A two-dimensional crystal of Hf2 Se4 Ta1 Te2 (C2/m) (1-layer-thick film) was studied in r2SCAN+D3(BJ), where its average nearest-neighbor distance equals 2.671 Å, its vertical distance between the top and bottom atoms equals 3.781 Å, its a-axis lattice constant equals 3.732 Å and its lattice constant b equals 19.41 Å.
A (101) slab of Al4 Mg5 Zn4 (I4/m) (slab thickness = 3.8 Å) was studied in r2SCAN, where its average nearest-neighbor distance equals 2.623 Å, its geometric slab thickness excluding atomic radii equals 2.761 Å and its shortest nearest-neighbor distance equals 2.507 Å.
Within HSE06, a (001) slab of Br1 Cs1 Hg1 I2 (P2₁/m) (slab thickness = 8.2 Å) is found to have an average nearest-neighbor distance of 2.905 Å, a geometric slab thickness excluding atomic radii of 6.106 Å and a shortest nearest-neighbor distance of 2.561 Å.
Within r2SCAN, a (11-20) slab of Mg2 Pd3 Sb1 (P-3m1) (slab thickness = 6.8 Å) is found to have an average nearest-neighbor distance of 2.678 Å, a geometric slab thickness excluding atomic radii of 5.023 Å and a shortest nearest-neighbor distance of 2.586 Å.
Within r2SCAN, a (001) slab of Co1 Mo5 Ta6 (Immm) (slab thickness = 6.7 Å) is found to have an average nearest-neighbor distance of 2.711 Å, a geometric slab thickness excluding atomic radii of 4.519 Å and a shortest nearest-neighbor distance of 2.692 Å.
A (010) slab of Ga1 La2 Ni2 (C2/c) (slab thickness = 8.2 Å) was studied in r2SCAN, where its average nearest-neighbor distance equals 2.554 Å, its geometric slab thickness excluding atomic radii equals 7.039 Å and its shortest nearest-neighbor distance equals 2.329 Å.
The (010) surface of BeHg5Te6 (Cm) (20.2 Å film) was studied in r2SCAN, where its average nearest-neighbor distance equals 2.669 Å, its geometric slab thickness excluding atomic radii equals 19.00 Å and its shortest nearest-neighbor distance equals 2.433 Å.
Within PBEsol, a (100) slab of Mn1 Ni2 Zn1 (I4/mmm) (slab thickness = 5.6 Å) is found to have an average nearest-neighbor distance of 2.434 Å, a geometric slab thickness excluding atomic radii of 3.921 Å and a shortest nearest-neighbor distance of 2.373 Å.
A (001) film of TiGe (about 9 Å thick, with Hf for the outermost Ti) was studied in PBEsol, where its average nearest-neighbor distance equals 2.578 Å, its vertical distance between the top and bottom atoms equals 7.839 Å and its substituent–host NN distance in the slab equals 2.616 Å.
A (001) slab of trimanganese silicide (Pmmn) (slab thickness = 12.7 Å) was studied in PBEsol (remark: doubtful), where its average nearest-neighbor distance equals 2.410 Å, its geometric slab thickness excluding atomic radii equals 10.99 Å and its shortest nearest-neighbor distance equals 2.394 Å.
The (110) surface of TiNiCuAl (F-43m) (6.2 Å film) was studied in r2SCAN, where its average nearest-neighbor distance equals 2.491 Å, its geometric slab thickness excluding atomic radii equals 4.210 Å and its shortest nearest-neighbor distance equals 2.423 Å.
Within r2SCAN, the (100) surface of V5Mo (Cmmm) (6.3 Å film) is found to have an average nearest-neighbor distance of 2.532 Å, a geometric slab thickness excluding atomic radii of 4.402 Å and a shortest nearest-neighbor distance of 2.508 Å.